Calculated properties

* Al-on-In substitutional defect near the amorphous Al2O3/amorphous In3GaZn2O8 heterointerface, 5-coordinated site (all O) in amorphous In3GaZn2O8, 2.3 Å away from interface 1: HISS (remark: one site in one model; a metastable level in HSE06; the same calculation in HSE06 missed its lab check) defect level (+1/0) above EV of a-In3GaZn2O8 1.32 eV
* an O vacancy with 2 La in place of 2 Hf beside it near the interface of amorphous HfO2 on amorphous In3GaZn2O8, 0.1 Å into the amorphous HfO2 from interface 1: HISS (remark: one site in one model; a metastable level in HSE06; involves a charge at which the stack's own anions bond to each other; the same calculation in HSE06 missed its lab check) defect level (+2/+1) above EV of a-In3GaZn2O8 1.79 eV